TiF4 adsorbed on amorphous Al2O3 with 7.2 OH per nm², coverage 0.90 per nm², intact by r2SCAN+rVV10 (remark: partly dissociated, with a bond stretched by over 18%; one small patch, and a learned potential made the glass; the surface is metastable, as it has a lower form; a bond of the surface opens) -> q_ads (Bader, net) -0.27 e, ΔE_vac on adsorption 0.90 eV
gas-phase reaction Rh(EtCp)(cod) + NH3 → Rh(NH2)(cod) + EtCpH, cod: 1,5-cyclooctadiene by PBE0-D3(BJ) (remark: not checked against measurements) -> enthalpy of reaction at 298 K 209.2 kJ/mol, ΔS_rxn at 298 K and 1 bar 54 J/(mol K)
interstitial N at the coincidence interface of Si-terminated CoSi2(111) with N-terminated wurtzite AlN(000-1), one solute atom per 1.10 nm², matched at 9:13 surface cells, rotated by 13.9°, AlN strained by 0.7% and 0.7% by PBEsol (remark: the same calculation in r2SCAN missed its lab check; an idealized interface, with no sites tried inside the AlN; the conductor would break within itself first) -> ΔW_sep per solute atom (Rice-Wang), solute on the CoSi2 fracture surface, negative for embrittlement 0.65 eV
amorphous In-Ga-Zn oxide (In:Ga:Zn = 1:1:4), Zn atom (neighbours O at 1.96, 2.01 and 2.06 Å; H at 1.65 Å; nearest metal Zn at 2.91 Å; 1.65 Å from the defect) at interstitial H (charge -1; as H on metal; nearest metals Zn at 1.6 Å, Zn at 1.9 Å, Zn at 2.6 Å, Zn at 2.8 Å and Zn at 2.9 Å) by r2SCAN (remark: such values missed their lab check; a learned potential made the glass; usually not the lowest form at this charge; includes a lasting rearrangement of the glass) -> C_Q(⁶⁷Zn) 16.6 MHz, EFG asymmetry parameter η 0.41
Si_3≡Si• centre near the interface of SiO2 on Si0.75Ge0.25(001) strained to Si, 0.8 Å into the Si0.75Ge0.25 from interface 2, total charge 0, reaction: Si• + H2 → Si-H + H by HSE06 (remark: one path at one site in one model; the released atom ends up bonded, not free; an end point may not be fully relaxed; the path dips below its end; this method missed its lab check) -> reverse activation energy 0.86 eV, reaction energy ΔEr (EFS − EIS) 0.23 eV
antipolar orthorhombic ZrO2 (Pbca) with 3.12 cat.% La, 3.12 cat.% Y and charge-compensating oxygen vacancies (1.56% of O sites), σ = 0, single SQS configuration, Zr30LaYO63 by HSE06 on r2SCAN+rVV10 geometries (remark: not checked against measurements) -> energy relative to the polar o-phase (Pca2_1) -6.6 meV per formula unit
two-atom system of uncharged Li and Os in free space, classical trajectories on the repulsive branch of the lowest potential curve found, at the stated c.m. energy by scalar-relativistic MP2 (remark: not checked against measurements) -> transport cross section at 100 eV 2.05 Å², transport cross section at 300 eV 1.14 Å², transport cross section at 1000 eV 0.522 Å², transport cross section at 3000 eV 0.222 Å²
amorphous Ga2O3, O atom (neighbours Ga at 1.84 Å (which has 5 O), Ga at 1.86 Å (4 O), Ga at 1.88 Å (5 O); 2.57 Å from the defect) at interstitial H (charge -1; as H on metal; nearest metals Ga at 1.6 Å, Ga at 2.8 Å, Ga at 2.9 Å, Ga at 3.0 Å and Ga at 3.2 Å) by HSE06 on r2SCAN geometries (remark: such values missed their lab check; a learned potential made the glass; usually not the lowest form at this charge) -> NQCC C_Q for ¹⁷O 3.77 MHz, EFG asymmetry parameter η 0.11
indium gallium zinc oxide (space group #10), Mg_{Zn}–W_{In}, row-ordered Ga/Zn, charge state +3, at the In site coordinated by 6 O (2.15–2.21 Å) by r2SCAN (remark: such values missed their lab check) -> initial-state O 1s core-level binding energy shift relative to the pristine crystal for an atom 0.8 Å from the defect center 1.72 eV, initial-state O 1s core-level binding energy shift relative to the pristine crystal for an atom 2.1 Å from the defect center 0.57 eV, oxygen 1s initial-state core-level shift (CLS) in binding energy with respect to the pristine crystal, for the one atom with the lower value among 2 inequivalent types 2.4 Å from the center of the defect 1.20 eV, O 1s BE shift vs. defect-free bulk in the initial-state approximation (single atom 2.4 Å from the defect centre, higher-valued of 2 environments at this distance) 1.42 eV, initial-state O 1s core-level binding energy shift relative to the pristine crystal for an atom 2.9 Å from the defect center 0.51 eV, oxygen 1s initial-state core-level shift (CLS) in binding energy with respect to the pristine crystal, for the one atom with the lower value among 2 inequivalent types 3.0 Å from the center of the defect 1.59 eV
bare TiSi2 (C54) (001), reaction MoO2Cl2 → MoO2Cl2* (between the inhibitors) at a full inhibitor layer of pyridine (bound by pyridine → C5H4N* + H*; 3.8 per nm²), supercell area of 1.57 nm² by r2SCAN+rVV10 (remark: not checked against measurements; a lower path may exist; the slab has a lower form; the top may be a constrained point on the way into the layer) -> transition-state energy referenced to the reactants at infinite separation -1.14 eV
solution-phase equilibrium [MoO(OH)2(H2O)3]⁺ ⇄ [MoO(OH)3(H2O)] + H⁺ + H2O (solvent: water) by ωB97M-V/SMD//B3LYP-D4 with no outer waters and a literature proton hydration energy (remark: this method missed its lab check; the method's mean absolute error on like measurements is 4.1 log units) -> pKa (25 °C) -3.5, standard-state reaction Gibbs free energy (25 °C) -20.3 kJ/mol
AlH2Cl surface species on an Al3Ti(110) slab with aluminum termination by detailed balance with unit sticking on rev-vdW-DF2 (remark: this method missed its lab check on binding energies) -> log10(kd/s⁻¹) for desorption at 200 °C -2.4, log10(kd/s⁻¹) for desorption at 300 °C 0.9, log10(kd/s⁻¹) for desorption at 400 °C 3.3
gas-phase reaction WBr5 + NH3 → WBr4(NH2) + HBr by r2SCAN-D4//PBE0-D3(BJ) (remark: not checked against measurements; spin-orbit coupling is treated only roughly) -> enthalpy of reaction at 298 K -7.3 kJ/mol
MgO (space group Fm-3m), Nb on Mg's site, in its lowest form at each charge by DD-r2SCAN (remark: not checked against measurements) -> charge-state transition level (3+/2+) referenced to the VBM 3.49 eV, rate of change with pressure of ET − EV for the (+3/+2) level -20 meV/GPa, pressure derivative of the (+3/+2) level depth below the conduction-band minimum 85 meV/GPa
Hf at the (10-11)[1-210] symmetric tilt grain boundary in hcp Ru, one solute atom per 0.66 nm² by r2SCAN (remark: only its sign was checked against measurements) -> ΔW_sep per solute atom (Rice-Wang), solute at the most stable site of either fracture surface, negative for embrittlement -0.65 eV, Δ(2γ_int), solute at its most stable site on either fracture surface -0.16 J/m2
gas-phase ligand exchange between Ga(CH3)3 and Al(CH3)2Cl to form Ga(CH3)2Cl and Al(CH3)3 by ωB97X-D3(BJ) -> reacting Ga-C bond length in reactant 1 1.97 Å, BO_Mayer(Ga–C) of the reacting bond in reactant 1 1.03, Hirshfeld partial charge on the Ga atom of the first reactant 0.52 e, d(Al–Cl) of the reacting bond in the second reactant 2.11 Å, Mayer bond order of the second reactant's reacting aluminum–chlorine bond 1.14, Hirshfeld charge on Al in the second reactant 0.58 e
V_O near the a-Al2O3/a-SiO2 interface, 0.6 Å from interface 1 in a-Al2O3, coordinated by 1 Al and 1 Si, EF at the a-Al2O3 VBM, chemical potential referenced to O2 molecules by HSE06 (remark: one site in one model; not checked against measurements) -> E_form(q = +1) 3.28 eV, E_form(q = 0) 5.31 eV
cubic diamond (carbon), Te_{C} defect, 1×10²⁰ defects per cm³ in the -1 charge state, 1 unpaired spin each, Te displaced from the lattice site, without phonon-carrier scattering by HSE06 (partly with r2SCAN force constants) + T-matrix and Boltzmann transport (remark: the same calculation in r2SCAN missed its lab check on dopants that give free carriers; leaves out scattering by the defect's spin or reorientation; from a small supercell, whose images affect the defect strongly) -> lattice thermal conductivity κL at 300 K for a boundary mean free path of 20 nm 55.1 W m-1 K-1, lattice thermal conductivity κL at 300 K for a boundary mean free path of 100 nm 122 W m-1 K-1, lattice thermal conductivity κL at 300 K for a boundary mean free path of 1000 nm 187 W m-1 K-1
the reaction AlH(CH2CHCH2)* → AlH* + CH2CHCH2* on Al/Co-terminated CoAl(110) by optB88-vdW//rev-vdW-DF2 (remark: this method puts whole depositions too far uphill) -> surface reaction energy ΔE, each adsorbate in its own cell -0.20 eV
a free-standing (110) film of 6 cation layers cut from tetragonal (P42/nmc) HfO2, indexed on a 3.6 × 3.6 × 5.2 Å cell, 1×2 cell, bare, held to its symmetry by one-shot HSE06 on r2SCAN+rVV10 orbitals and geometries (remark: this method missed its lab check; keeps its phase only while its symmetry is held; the k-mesh can miss a band edge) -> ionization energy from the bulk VBM averaged over both surfaces 9.29 eV
reaction Ti(NH2)CpCl3* → TiCpCl3* + NH2* on N/Ti-terminated TiN(100) by RPBE//rev-vdW-DF2 (remark: this method puts whole depositions too far uphill) -> surface reaction energy ΔE, each adsorbate in its own cell 0.71 eV
Hf0.5Zr0.5O2:Ca (3.12 cat%) in the monoclinic P21/c phase with compensating V_O on 1.56% of sites, σ = 0, single SQS configuration, Zr16Hf15CaO63 by r2SCAN (remark: not checked against measurements) -> energy relative to the polar o-phase (Pca2_1) -48.5 meV per formula unit
amorphous SiO2 with 4.1 OH per nm², reaction O-H* + MoO2Cl2 → O-MoO2Cl* + HCl at a full inhibitor layer of ethanol (bound by EtOH + OH* → C2H5O* + H2O; 3.4 per nm²), 1.45 nm² cell by r2SCAN+rVV10 (remark: one patch of a glass that a learned potential made; the slab has a lower form) -> atoms-in-molecules (AIM) charge of the reacting O atom at the transition state -1.43 e, atoms-in-molecules (AIM) charge of the reacting H atom at the transition state 0.50 e, atoms-in-molecules (AIM) charge of the reacting Mo atom at the transition state 2.58 e, atoms-in-molecules (AIM) charge of the reacting Cl atom at the transition state -0.49 e
electron-impact dissociative attachment of SnF3I gas forming SnF3 and I⁻ by CCSD(T)//ωB97X-D3(BJ) (remark: not checked against measurements) -> Eth (thermochemical, 0 K) -0.41 eV